DFT results

Calculations on the reaction C4H10N* → C4H8 + NH2* at a full inhibitor layer of butylamine (bound by BuNH2 → C4H10N* + ½ H2; 5.6 per nm²) on clean (100)-oriented TiN surface (cell footprint 1.78 nm²) with transition-state theory on r²SCAN+rVV10 (remark: this method missed its lab check on layers' densities and losses; with estimated vibrations) yield a forward log10 A (A in s⁻¹, 250 °C) of 12.6 and a log10 of the forward rate coefficient in s⁻¹ at 250 °C of -10.7.